Calculated properties

reaction Ir(MeCp)(chd)* + O* → Ir(cyclo[CH2CHCHCHCHCH])(MeCp)* + OH* on Ir(100), chd: 1,3-cyclohexadiene / rev-vdW-DF2 (remark: DFT didn't follow the whole path) / C-H bond length in the transition state (breaking bond): 1.34 Å / H-O bond length in the transition state (forming bond): 1.28 Å / absolute value of the transition-state imaginary frequency, frozen slab: 1285 cm^-1 / transition-state net Bader charge of the adsorbate: -0.69 e / ΔZPE‡ (forward): -0.21 eV
Rh(CH₂CHCH₂)₃* → Rh(CH₂CHCH₂)₂(CH₂CHCH)* + H* on Rh(100) / rev-vdW-DF2 (remark: it probably has a faster way to split) / C-H bond length in the transition state (breaking bond): 1.59 Å / absolute value of the transition-state imaginary frequency, frozen slab: 775 cm^-1 / transition-state net Bader charge of the adsorbate: -0.37 e / ΔZPE‡ (forward): -0.12 eV